Calculated properties

With transition-state theory on r²SCAN+rVV10, we obtain for the reaction [C2H3O2]* + Hf(NEtMe)4 → NEtMe* + [C2H3O2]Hf(NEtMe)3* (Hf(NEtMe)4 = tetrakis(ethylmethylamido)hafnium) at a full inhibitor layer of acetic acid (bound by AcOH → C2H3O2* + ½ H2; 7.6 per nm²) on bare Ru(0001) (1.57 nm² cell, gas at 10 Pa) (remark: not checked against measurements; a surface atom is drawn up, over an unknown barrier; from a constrained structure, not a true saddle; with estimated vibrations) a log10 of the prefactor of the reaction from the adsorbed state in s⁻¹ (250 °C) of 9.7 and a log10 of the rate constant of the reaction from the adsorbed state in s⁻¹ (250 °C) of -50.6.
With transition-state theory on r²SCAN+rVV10, we obtain for the reaction O-H* + Hf(NMe2)4 → O-Hf(NMe2)3* + HNMe2 (Hf(NMe2)4 = tetrakis(dimethylamido)hafnium) at a full inhibitor layer of benzotriazole (bound by benzotriazole + OH* → C6H4N3* + H2O; 2.1 per nm²), less one molecule per cell, on amorphous SiO2 with 4.1 OH per nm² (1.45 nm² cell, gas at 10 Pa) (remark: not checked against measurements; one patch of a glass that a learned potential made; the reference layer relaxed to a lower form; the slab has a lower form; with estimated vibrations) a log10 of the prefactor of the reaction from the adsorbed state in s⁻¹ (250 °C) of 13.1 and a log10 of the rate constant of the reaction from the adsorbed state in s⁻¹ (250 °C) of 9.1.